Computed values

adsorbate-free Si(001)-(2×1) strained biaxially by +3.0% in the surface plane, reaction SiH3CH3(g) → SiH2CH3* + H* (dissociative adsorption) at the two atoms of one dimer (bare Si and bare Si), slab model with a 2.51 nm² lateral cell by r2SCAN+rVV10 => zero-point correction to Ea from the adsorbed state -0.01 eV, ZPE correction to the transition state energy, referenced to the separated reactants 0.01 eV, ΔZPE_ads before reaction 0.02 eV, ΔE_ZPE of the product state, referenced to the separated reactants 0.05 eV
otherwise clean GaAs(001) with the β2(2×4) reconstruction, reaction C2H5* → H* + C2H4(g) (β-hydride elimination; the group's β H atom goes to a surface As atom that is bonded to its site) at a threefold atom at the trench's edge and the dimer atom that it bears (Ga-C2H5 and bare As), slab model with a 2.55 nm² lateral cell by r2SCAN+rVV10 => zero-point energy correction to the activation energy -0.19 eV, ΔE_ZPE of the reaction, with the products at infinite separation -0.17 eV
bare W(110), etch step SF6(g) → 3 F (each on 1 W) + SF3 (near the surface, with no covalent bond to it), where the SF3 is held as a cation (SF6 breaking its S-F bond), 1.13 nm² cell by r2SCAN+rVV10 => zero-point vibrational energy correction to the barrier from the adsorbed state -0.10 eV, ZPE correction to the transition-state energy (vs. separated reactants) -0.09 eV, zero-point energy correction to the pre-reaction adsorption energy 0 eV, zero-point contribution to the reaction energy, referenced to the separated reactants and taken to the product -0.15 eV
amorphous HfO2 surface bearing 6.7 OH groups per nm², reaction O-H* + Ta(NMe2)5 → O-Ta(NMe2)4* + HNMe2 (first ligand exchange), slab model with a 1.19 nm² lateral cell by r2SCAN+rVV10 (remark: a more strongly bound state lies off this path; one patch of a glass that a learned potential made) => zero-point correction to Ea from the adsorbed state -0.05 eV, ΔZPE_ads before reaction 0.01 eV